First-principles data

r2SCAN gives Ca4PdGe3 (space group Pmm2) a reflectivity (450 nm) of 45 %, a reflectivity (550 nm) of 47 %, a reflectivity (633 nm) of 42 % and a reflectivity (650 nm) of 42 %.

r2SCAN gives BiFeOTe2 (space group P1) a highest spin moment in any atom-centred sphere of 3.14 Bohr magnetons.

r2SCAN gives FeRuRhGe (space group F-43m) a ⟨q_Bader⟩(Fe) of 0.72 e, a ⟨q_Bader⟩(Ru) of -0.45 e, a ⟨q_Bader⟩(Rh) of -0.58 e and a ⟨q_Bader⟩(Ge) of 0.30 e.

r2SCAN predicts that SrSi(PO4)2 (space group C2/m) has a ⟨q_Bader⟩(Sr) of 1.72 e, a ⟨q_Bader⟩(Si) of 3.38 e, a ⟨q_Bader⟩(P) of 3.91 e and a ⟨q_Bader⟩(O) of -1.62 e.

r2SCAN predicts that La4Ag2S (space group C2/m) has a shortest La–S distance of 2.87 Å and a NN Ag–Ag separation of 2.95 Å.

r2SCAN gives TiPtSi (space group Pnma) a DOS at the Fermi level of 0.14 per eV per atom.

r2SCAN predicts that PmScS3 (space group Pnma) (remark: 4f levels left out) has a computed energy band gap of 2.23 eV.

r2SCAN+U predicts that CaCo3(CO3)4 (space group P1) has an elastic tensor component C44 of 39.6 GPa, an elastic tensor component C55 of 33.4 GPa, an elastic tensor component C66 of 35.3 GPa, an elastic tensor component C14 of -6.1 GPa, an elastic tensor component C15 of -16.4 GPa and an elastic tensor component C16 of -15.6 GPa.